crystal & system & method & Te 5p weight in the hole orbital created by vertical ionization [%] & Cl 3p weight in the hole orbital created by vertical ionization [%] & RMS radius of the vertically ionized orbital [Å] \\
\hline
gaseous Te(tBu)Cl & name: (tert-butyl)chlorotellurium & ωB97M-V//ωB97X-D3(BJ) & 87 & 10 & 1.8 \\